Calculated properties

[r²SCAN + SOC] Cs2LiNbS4 [P-1]: SOC-induced valence-band spin splitting = 0.00 meV, coefficient α of the SOC-induced valence-band spin splitting = 0.00 eV Å, conduction-band spin splitting = 0.00 meV, CB spin-splitting coefficient α = 0.00 eV Å
[r²SCAN + SOC] monoclinic PtGeS3 [C2/m, #12]: SOC-induced valence-band spin splitting = 0.00 meV, coefficient α of the SOC-induced valence-band spin splitting = 0.00 eV Å, conduction-band spin splitting = 0.00 meV, CB spin-splitting coefficient α = 0.00 eV Å
[r²SCAN + SOC] monoclinic RbAuBrCl2 [C2/m, #12]: SOC-induced valence-band spin splitting = 0.00 meV, coefficient α of the SOC-induced valence-band spin splitting = 0.00 eV Å, conduction-band spin splitting = 0.00 meV, CB spin-splitting coefficient α = 0.00 eV Å
[r²SCAN + SOC] Cs2PdClF3 [Amm2]: SOC-induced valence-band spin splitting = 1 meV, coefficient α of the SOC-induced valence-band spin splitting = 0.06 eV Å, conduction-band spin splitting = 0.00 meV
[r²SCAN + SOC] trigonal Ta3SeBr7 [P3m1, #156]: SOC-induced valence-band spin splitting = 19 meV, coefficient α of the SOC-induced valence-band spin splitting = 0.09 eV Å, conduction-band spin splitting = 19 meV, CB spin-splitting coefficient α = 0.12 eV Å
[r²SCAN + SOC] monoclinic K3Sc2AlSe6 [C2/m, #12]: SOC-induced valence-band spin splitting = 0.00 meV, coefficient α of the SOC-induced valence-band spin splitting = 0.00 eV Å, conduction-band spin splitting = 0.00 meV, CB spin-splitting coefficient α = 0.00 eV Å
[r²SCAN + SOC] monoclinic (N2H5)(BF4) [C2/c, #15]: SOC-induced valence-band spin splitting = 0.00 meV, coefficient α of the SOC-induced valence-band spin splitting = 0.00 eV Å, conduction-band spin splitting = 0.00 meV, CB spin-splitting coefficient α = 0.00 eV Å
[r²SCAN + SOC] rhombohedral Th2H2TeSe2 [R-3m, #166]: SOC-induced valence-band spin splitting = 0.00 meV, coefficient α of the SOC-induced valence-band spin splitting = 0.00 eV Å, conduction-band spin splitting = 0.00 meV, CB spin-splitting coefficient α = 0.00 eV Å
[r²SCAN + SOC] orthorhombic AgBi2InSe5 [Cmc2_1, #36]: SOC-induced valence-band spin splitting = 0.00 meV, conduction-band spin splitting = 110 meV, CB spin-splitting coefficient α = 1.3 eV Å
[r²SCAN + SOC] Cs2MoC2O4S5 [Pna21]: SOC-induced valence-band spin splitting = 0.00 meV, conduction-band spin splitting = 5 meV
[r²SCAN + SOC] monoclinic PdSnS3 [C2/m, #12]: SOC-induced valence-band spin splitting = 0.00 meV, coefficient α of the SOC-induced valence-band spin splitting = 0.00 eV Å, conduction-band spin splitting = 0.00 meV, CB spin-splitting coefficient α = 0.00 eV Å
[r²SCAN + SOC] AgPaV2O8 [P-3m1]: SOC-induced valence-band spin splitting = 0.00 meV, coefficient α of the SOC-induced valence-band spin splitting = 0.00 eV Å, conduction-band spin splitting = 0.00 meV, CB spin-splitting coefficient α = 0.00 eV Å
[r²SCAN + SOC] monoclinic LiAlP2S6 [C2/c, #15]: SOC-induced valence-band spin splitting = 0.00 meV, coefficient α of the SOC-induced valence-band spin splitting = 0.00 eV Å, conduction-band spin splitting = 0.00 meV, CB spin-splitting coefficient α = 0.00 eV Å
[r²SCAN + SOC] C7H16N2O9 [P21212]: SOC-induced valence-band spin splitting = 0.00 meV, conduction-band spin splitting = 0.00 meV
[r²SCAN + SOC] tetragonal AgTeOF3 [P4_2/n, #86]: SOC-induced valence-band spin splitting = 0.00 meV, coefficient α of the SOC-induced valence-band spin splitting = 0.00 eV Å, conduction-band spin splitting = 0.00 meV, CB spin-splitting coefficient α = 0.00 eV Å
[r²SCAN + SOC] trigonal Hg3TeS2F6 [P-3m1, #164]: SOC-induced valence-band spin splitting = 0.00 meV, coefficient α of the SOC-induced valence-band spin splitting = 0.00 eV Å, conduction-band spin splitting = 0.00 meV, CB spin-splitting coefficient α = 0.00 eV Å
[r²SCAN + SOC] hexagonal FrMgI3 [P6_3/mmc, #194]: SOC-induced valence-band spin splitting = 0.00 meV, coefficient α of the SOC-induced valence-band spin splitting = 0.00 eV Å, conduction-band spin splitting = 0.00 meV, CB spin-splitting coefficient α = 0.00 eV Å
[r²SCAN + SOC] RaCl4 [C2/m]: SOC-induced valence-band spin splitting = 0.00 meV, coefficient α of the SOC-induced valence-band spin splitting = 0.00 eV Å, conduction-band spin splitting = 0.00 meV, CB spin-splitting coefficient α = 0.00 eV Å
[r²SCAN + SOC] monoclinic C12H30I4N2 [C2/m, #12]: SOC-induced valence-band spin splitting = 0.00 meV, coefficient α of the SOC-induced valence-band spin splitting = 0.00 eV Å, conduction-band spin splitting = 0.00 meV, CB spin-splitting coefficient α = 0.00 eV Å
[r²SCAN + SOC] K3PdCl5 [P4/mbm]: SOC-induced valence-band spin splitting = 0.00 meV, coefficient α of the SOC-induced valence-band spin splitting = 0.00 eV Å, conduction-band spin splitting = 0.00 meV, CB spin-splitting coefficient α = 0.00 eV Å
[r²SCAN + SOC] monoclinic C14H15ClN2 [P2_1, #4]: SOC-induced valence-band spin splitting = 0.00 meV, conduction-band spin splitting = 0.00 meV
[r²SCAN + SOC] C4H8N16O2 [P-1]: SOC-induced valence-band spin splitting = 0.00 meV, coefficient α of the SOC-induced valence-band spin splitting = 0.00 eV Å, conduction-band spin splitting = 0.00 meV, CB spin-splitting coefficient α = 0.00 eV Å
[r²SCAN + SOC] trigonal RbHgAlF6 [P312, #149]: SOC-induced valence-band spin splitting = 16 meV, conduction-band spin splitting = 0.00 meV
[r²SCAN + SOC] monoclinic ZnInGaTe2Se2 [C2, #5]: SOC-induced valence-band spin splitting = 0.00 meV, coefficient α of the SOC-induced valence-band spin splitting = 0.14 eV Å, conduction-band spin splitting = 7 meV, CB spin-splitting coefficient α = 0.28 eV Å